formula; symmetry; method; Pugh's ratio B/G; longitudinal sound velocity [km s⁻¹]; transverse wave speed c_T [km s⁻¹]; Debye velocity [km s⁻¹]; Debye temperature [K]; minimum lattice contribution to the thermal conductivity [W m⁻¹ K⁻¹]
tin ditelluride; I-42d; r2SCAN+rVV10; 1.62; 2.41; 1.40; 1.55; 138; 0.26